DFT results

[scalar-relativistic PBE0] an isolated pair of neutral O and Zn atoms, lowest electronic state found, head-on collision, by centre-of-mass energy (remark: not checked against measurements): distance of closest approach at 1000 eV = 0.3897 Å, distance of closest approach at 3000 eV = 0.2463 Å
[r2SCAN with HSE06 band edges] Al7BN8 (space group Cm, no. 8), Na replacing B, an ordered alloy (remark: a further charge may be stable): most positive stable charge = -1 e, minimum stable charge q_min = -2 e